DFT results

RPBE run on Zn diffusion along the Σ7 (321)[-111] symmetric tilt grain boundary in fcc Rh (remark: the same calculation in r2SCAN missed its lab check) finished: migration barrier of the Zn_Rh–V_Rh complex in the [-111] direction = 0.93 eV, migration barrier of the Zn_Rh–V_Rh complex in the [1-45] direction = 0.93 eV, migration energy of the Zn interstitial or interstitialcy along [-111] = 1.37 eV